the study of adsorption in HSE06 (starting from r²SCAN's structures) run on Pd6Se in Pnma, (100) surface (remark: on one of two sides that nearly tie) finished: E_ads of CH3 (HSE06) = 0.64 eV, HSE06 adsorption energy of C relative to that of CH3 = 0.38 eV